Calculated properties

With PBEsol, we obtain for tetragonal CuAgHgSiTe$_{4}$ (I$\bar{4}$) an enthalpy of formation of -0.08 eV/atom.